Calculated properties

We ran r²SCAN+U on the O–P antisite pair in CrVO4-type FePO4 (charge: 0) (remark: ends as another defect, in which an exchanged atom lies far from the site that it was given) and found that its site-exchange energy for two neighboring atoms is 10.98 eV.
When the (10-10) facet of Na2(NH3)2B12H12 (No. 164) (H termination above H and NaN) is calculated with r²SCAN+rVV10, the outward displacement of the outermost H atoms relative to the slab centre is 0.04 Å.
We ran r²SCAN on the (101) facet of GdCu2Si2 (gadolinium copper silicide) (No. 139) (a half layer of Gd termination above Cu) and found that its outward displacement of the outermost Gd atoms relative to the slab centre is -0.25 Å.
When the (011) surface of Li(O2)4 (P2/m) (ending in O over O, O and Li) is calculated with r²SCAN+rVV10, the vacuum work function is 5.27 eV.